Simulation summary

[r2SCAN+rVV10] α-cristobalite SiO2(101) with 4.9 Q3 silanols (single Si-OH) per nm², reaction O-MoCl4* + H2O + H2O → O-MoCl3(OH)* + HCl + H2O (co-reactant's ligand exchange; following O-H* + MoCl5 → O-MoCl4* + HCl; the grafted Mo is bonded to one O of the surface), surface supercell of 1.63 nm² (remark: not checked against measurements): energy of co-adsorbing both molecules ahead of reaction (negative when bound) = -1.52 eV, ΔE_rxn from the separated reactants to the separated products = 0.09 eV, reaction energy from separated reactants to adsorbed products, before desorption = -0.87 eV, energy cost of releasing both volatile products from the surface into the gas phase = 0.96 eV